Calculated properties

SnGe4Se4Te in R3m, +1.5% biaxial strain in the (0001) plane by GGA-PBEsol (remark: without LO-TO splitting) → top optical phonon 180 cm⁻¹
Ca2BaP2 in P-3m1, No. 164, +3% uniaxial strain along [11-20] by GGA-PBEsol (remark: without LO-TO splitting) → top optical phonon 242 cm⁻¹
SnPb2Se2Te in P-3m1, No. 164, +4.5% biaxial strain in the (10-10) plane by SevenNet-0 (machine-learned potential) (remark: without LO-TO splitting) → top optical phonon 133 cm⁻¹
Ni3Pd in I4/mmm by HSE06 (remark: doubtful: the run may have ended in a false, metastable or unconverged electronic or spin state; without LO-TO splitting) → top optical phonon 269 cm⁻¹